| Formula | Space group | System | Theory | Remark | Result |
|---|---|---|---|---|---|
| Nb2N | P-31m | vacancy-mediated migration of Ga, Nb sublattice, paired with V_Nb, rich limits at the elemental references or the onset of spontaneous vacancy formation, other compounds not considered | PBEsol on r²SCAN geometries | the same calculation in r2SCAN missed its lab check; diffusion in real samples may be far faster | Q with thermal equilibrium vacancies (Nb-rich limit) 5.99 eV; Q with thermal equilibrium vacancies (N-rich limit) 4.38 eV |
| Ag | Fm-3m | vacancy-mediated migration of Li, replacing silver, with a silver-site vacancy as its partner | PBEsol on r²SCAN geometries | the same calculation in r2SCAN missed its lab check on differences between solutes | Q with thermal equilibrium vacancies 1.68 eV; Q at fixed vacancy concentration 0.69 eV |
| AuAl2 | Fm-3m | vacancy-mediated migration of Ru, Al sublattice, paired with V_Al, rich limits at the elemental references or the onset of spontaneous vacancy formation, other compounds not considered | optB86b-vdW on r²SCAN geometries | the same calculation in r2SCAN missed its lab check; an upper bound; diffusion in real samples may be far faster | Q with thermal equilibrium vacancies (Au-rich limit) 1.76 eV; Q with thermal equilibrium vacancies (Al-rich limit) 2.42 eV |
| VN | P-6m2 | vacancy-mediated migration of Cd, substitutional on the V site, paired with a V vacancy, chemical potentials limited by the elemental phases or spontaneous vacancy formation, competing compounds neglected | optB86b-vdW on r²SCAN geometries | the same calculation in r2SCAN missed its lab check; a structure wasn't relaxed in its final electronic state; diffusion in real samples may be far faster | Q with thermal equilibrium vacancies (V-rich limit) 6.75 eV; Q with thermal equilibrium vacancies (N-rich limit) 4.01 eV |
| TaC | Fm-3m | Ir migration by the vacancy mechanism, on Ta's site, paired with a vacancy of Ta, rich limits set by the pure elements or spontaneous vacancies, ignoring other compounds | PBEsol on r²SCAN geometries | the same calculation in r2SCAN missed its lab check; diffusion in real samples may be far faster | Q with thermal equilibrium vacancies (Ta-rich limit) 7.76 eV; Q with thermal equilibrium vacancies (C-rich limit) 7.33 eV |
| OsAl | Pm-3m | vacancy-mediated migration of Sn, Al sublattice, paired with V_Al, rich limits at the elemental references or the onset of spontaneous vacancy formation, other compounds not considered | r2SCAN | this method missed its lab check; an upper bound; diffusion in real samples may be far faster | Q with thermal equilibrium vacancies (Os-rich limit) 6.00 eV; Q with thermal equilibrium vacancies (Al-rich limit) 6.88 eV |
| ScAl | Pm-3m | Pd migration by the vacancy mechanism, on Sc's site, paired with a vacancy of Sc, rich limits set by the pure elements or spontaneous vacancies, ignoring other compounds | PBEsol on r²SCAN geometries | the same calculation in r2SCAN missed its lab check; the whole cell distorts, so it may depend on the cell's size; may not be converged with the cell's size; an upper bound; diffusion in real samples may be far faster | Q with thermal equilibrium vacancies (Sc-rich limit) 2.81 eV; Q with thermal equilibrium vacancies (Al-rich limit) 1.88 eV |
| TaN | P-62m | vacancy-mediated migration of Pd, Ta sublattice, paired with V_Ta, rich limits at the elemental references or the onset of spontaneous vacancy formation, other compounds not considered | RPBE on r²SCAN geometries | the same calculation in r2SCAN missed its lab check; may not be converged with the cell's size; diffusion in real samples may be far faster | Q with thermal equilibrium vacancies (Ta-rich limit) 5.63 eV; Q with thermal equilibrium vacancies (N-rich limit) 3.67 eV |
| Ru2Al3 | I4/mmm | vacancy-mediated migration of Mg, Al sublattice, paired with V_Al, rich limits at the elemental references or the onset of spontaneous vacancy formation, other compounds not considered | RPBE on r²SCAN geometries | the same calculation in r2SCAN missed its lab check; an upper bound; diffusion in real samples may be far faster | Q with thermal equilibrium vacancies (Ru-rich limit) 2.63 eV; Q with thermal equilibrium vacancies (Al-rich limit) 3.75 eV |
| HfC | Fm-3m | vacancy-mediated migration of Ir, C sublattice, paired with V_C, rich limits at the elemental references or the onset of spontaneous vacancy formation, other compounds not considered | RPBE on r²SCAN geometries | the same calculation in r2SCAN missed its lab check; diffusion in real samples may be far faster | Q with thermal equilibrium vacancies (Hf-rich limit) 2.73 eV; Q with thermal equilibrium vacancies (C-rich limit) 3.85 eV |
| Ta2AlC | P6_3/mmc | vacancy-mediated migration of Pd, replacing aluminum, with an aluminum-site vacancy as its partner | RPBE on r²SCAN geometries | the same calculation in r2SCAN missed its lab check; diffusion in real samples may be far faster | diffusion activation energy at the equilibrium vacancy concentration, bulk Al reference 3.53 eV |
| Ta | Im-3m | Fe migration by the vacancy mechanism, on Ta's site, paired with a vacancy of Ta | r2SCAN | this method missed its lab check on differences between solutes | Q with thermal equilibrium vacancies 4.13 eV; Q at fixed vacancy concentration 0.96 eV |
| WC | P-6m2 | vacancy-mediated migration of Sn, C sublattice, paired with V_C, rich limits at the elemental references or the onset of spontaneous vacancy formation, other compounds not considered | PBEsol on r²SCAN geometries | the same calculation in r2SCAN missed its lab check; an upper bound; diffusion in real samples may be far faster | Q with thermal equilibrium vacancies (W-rich limit) 5.45 eV; Q with thermal equilibrium vacancies (C-rich limit) 5.94 eV |
| TiSi | Pnma | vacancy-mediated migration of Cu, on the Si site, paired with a V_Si, axes b < c < a, rich limits from the pure elements or spontaneous vacancy formation, competing phases ignored | r2SCAN | this method missed its lab check; an upper bound; diffusion in real samples may be far faster | Q with thermal equilibrium vacancies (Ti-rich limit) 4.21 eV; Q with thermal equilibrium vacancies (Si-rich limit) 5.82 eV |
| W2C | P-31m | vacancy-mediated migration of Cr, W sublattice, paired with V_W, rich limits at the elemental references or the onset of spontaneous vacancy formation, other compounds not considered | r2SCAN | this method missed its lab check; diffusion in real samples may be far faster | Q with thermal equilibrium vacancies (W-rich limit) 4.03 eV; Q with thermal equilibrium vacancies (C-rich limit) 3.99 eV |
| Ta2N | P-31m | vacancy-mediated migration of Fe, Ta sublattice, paired with V_Ta, rich limits at the elemental references or the onset of spontaneous vacancy formation, other compounds not considered | optB86b-vdW on r²SCAN geometries | the same calculation in r2SCAN missed its lab check; diffusion in real samples may be far faster | Q with thermal equilibrium vacancies (Ta-rich limit) 5.37 eV; Q with thermal equilibrium vacancies (N-rich limit) 3.82 eV |